An arsenic dopant on an oxygen site in monoclinic ZrO₂ (P2₁/c) (on the O site with 3 Zr neighbours at a mean 2.09 Å, net spin 0 μB at charge +5 and 1 μB at charge +4, in a metastable form at charge +4) was studied in DD-r2SCAN (remark: it has rearranged away from the named sites; one charge is never the lowest (negative U); such barriers missed their lab check, and real ones can be far lower), where its Marcus capture barrier (electron capture at charge +5) equals 0.59 eV.